The band of the symmetric C-H stretch of CH3 bonded to Si (2 modes per cell) at the reacting site after the step O-H* + SiMe3(NEt2) → O-SiMe2(NEt2)* + CH4 on hydroxylated α-cristobalite SiO$_{2}$(101) (single silanols, 4.9 OH/nm²) (cell covering 1.6 square nanometres) was studied in GGA-PBEsol (remark: such values missed their lab check in r2SCAN+rVV10; the product may have lower forms), where its intensity-weighted band centre (harmonic) equals 2952 cm⁻¹.